formula	space group	system	functional	remark	result
film of sulvanite-type Cu₃VSe₄(110) on hexagonal Si₃N₄(10-10)	-	-	r2SCAN+rVV10	-	work of interfacial separation 1.17 J m-2; shortest nearest-neighbour distance across the interface 2.01 Å; interface dipole potential -1.13 eV
Fm-3m Pd(100) on Pm-3m BaZrO3(100)	-	-	r2SCAN+rVV10 with HSE06 band edges	this method failed a lab check: a barrier's change between two metals on one substrate	φBn 2.21 eV; φBp 2.47 eV
interface of AlGaN (Al content 37.5%) with InGaN (In content 12.5%), coherently strained to (0001)-oriented Al₀.₀₆₂₅Ga₀.₉₃₇₅N	-	-	HSE06 with spin–orbit coupling	-	CBM of In₀.₁₂₅Ga₀.₈₇₅N relative to Al₀.₃₇₅Ga₀.₆₂₅N -0.779 eV; calculated band gap of Al₀.₃₇₅Ga₀.₆₂₅N 3.91 eV; calculated band gap of In₀.₁₂₅Ga₀.₈₇₅N 2.72 eV
Ti₃OsB₄	Pmmm	partner: Cu(111)	DFT-r2SCAN	-	r²SCAN adhesion energy per unit area on copper (111) 3.50 J m-2
film of orthorhombic AlGaN₂(100) [wurtzite (11-20)] on orthorhombic RbO(011)	-	-	r2SCAN+rVV10	-	work of interfacial separation 0.689 J m-2; shortest nearest-neighbour distance across the interface 1.84 Å; interface dipole potential 2.09 eV
CsK3Ge9	I4mm	-	DFT-HSE06	-	calculated band gap 1.56 eV
YHf₈Ga₃	P4/mmm	-	DFT-r2SCAN	-	shear modulus 54 GPa; Young's modulus E 137 GPa
P42/mnm TiO2(110) on P-1 In4Sn3O12(01-1)	-	-	r2SCAN+rVV10 with HSE06 band edges	-	VBM of TiO₂ relative to In₄Sn₃O₁₂ 0.162 eV; CBM of TiO₂ relative to In₄Sn₃O₁₂ 0.756 eV
film of cubic SrF₂(110) on rhombohedral RbYS₂(10-14), lattice match 2	-	-	r2SCAN+rVV10	-	work of interfacial separation 0.766 J m-2; shortest nearest-neighbour distance across the interface 2.33 Å; interface dipole potential -1.17 eV
film of fcc Pd(100) on cubic SrPd₂(100), lattice match 2	-	-	r2SCAN+rVV10	-	work of interfacial separation 3.07 J m-2; shortest nearest-neighbour distance across the interface 2.72 Å; CPD 1.31 eV
cubic BaF₂(110)/cubic PbSe(110) stack, lattice match 3	-	-	r2SCAN+rVV10 with HSE06 band edges	-	VBM of BaF₂ relative to PbSe -4.82 eV; CBM of BaF₂ relative to PbSe 3.70 eV
Rh₂Si/InAs(110)	-	-	DFT-r2SCAN	-	interfacial energy 0.983 J m-2
PbMg₂O₄	P4₁22	-	DD-r2SCANH with spin-orbit coupling	-	smallest vertical gap relative to the band gap Eg, both from DD-r2SCANH 0.00 eV
rhombohedral KTbS₂(10-11)/rhombohedral Sb₂Te₃(0001) stack	-	-	r2SCAN+rVV10 with HSE06 band edges	4f levels left out	VBM of KTbS₂ relative to Sb₂Te₃ -0.829 eV; CBM of KTbS₂ relative to Sb₂Te₃ 2.10 eV
PtSTe/HfS₂ vdW heterojunction	-	-	r2SCAN+rVV10 with HSE06 band edges	unreliable, as it has next to no gap	CBM of PtSTe relative to HfS₂ 0.963 eV
NaSbO3/Ca0.5Pb0.5SnO3 on SrTiO3(001)	-	-	a dielectric-dependent hybrid with spin–orbit coupling	-	VBM of NaSbO₃ relative to Ca₀.₅Pb₀.₅SnO₃ -1.64 eV; calculated band gap of NaSbO₃ 3.31 eV; calculated band gap of Ca₀.₅Pb₀.₅SnO₃ 3.51 eV
Ta₂Si	P6₂22	-	DFT-r2SCAN	-	V/N 16.0 Å3/atom
Fm-3m LiF(100) on Fm-3m LiBr(100), fit 2	-	-	r2SCAN+rVV10 with HSE06 band edges	-	VBM of LiF relative to LiBr -3.38 eV; CBM of LiF relative to LiBr 2.33 eV
film of M-LiTa₃O₈(110) on rhombohedral RbDyO₂(10-14)	-	-	r2SCAN+rVV10	-	work of interfacial separation 0.697 J m-2; shortest nearest-neighbour distance across the interface 1.82 Å; interface dipole potential 0.272 eV
SiO₂(110) (I-42d)/tetragonal TeO₂(110) stack, lattice match 3	-	-	r2SCAN+rVV10 with HSE06 band edges	-	VBM of SiO₂ relative to TeO₂ -2.57 eV; CBM of SiO₂ relative to TeO₂ 1.13 eV
Fm-3m YSb(100) on F-43m AlSb(100)	-	-	r2SCAN+rVV10	-	shortest nearest-neighbour distance across the interface 2.91 Å; interface dipole potential -1.03 eV
cubic BaZrO₃(100)/orthorhombic SrZrO₃(010) stack	-	-	r2SCAN+rVV10 with HSE06 band edges	-	VBM of BaZrO₃ relative to SrZrO₃ 0.371 eV; CBM of BaZrO₃ relative to SrZrO₃ -0.253 eV
film of anti-ThCr2Si2-type Gd₂BiO₂(101) on HfO₂(010) (Pbca)	-	-	r2SCAN+rVV10	this method failed a lab check: work of separation	work of interfacial separation 2.23 J m-2
Pm-3m ScPt(110) on P42/mnm TiO2(110)	-	-	r2SCAN+rVV10	-	shortest nearest-neighbour distance across the interface 2.12 Å; interface dipole potential -1.38 eV